First-principles data

* CsSnI₂Br (space group Pnma): DFT-HSE06 theoretical band gap 1.1 eV; vs expt.: CsSnI2Br (phase not stated): optical gap = 1.37 eV (Tauc plot)
* KNi2S2 (space group I4/mmm): DFT-r2SCAN density 4.06 g/cm³, energy above competing phases 41 meV/atom, cohesive energy 3.95 eV/atom, states at Fermi level 0.58 per eV per atom